Simulation summary

Calculations on Cu diffusion along the Σ13 (31-40)[0001] symmetric tilt grain boundary in hcp Ru with PBEsol (remark: the same calculation in r2SCAN missed its lab check) yield a substitutional copper energy relative to the most stable copper state there of 0.00 eV, a substitutional copper–ruthenium vacancy pair energy relative to the most stable copper state there of 1.27 eV and an energy of the Cu interstitial/interstitialcy relative to the lowest-energy Cu configuration there of 1.53 eV.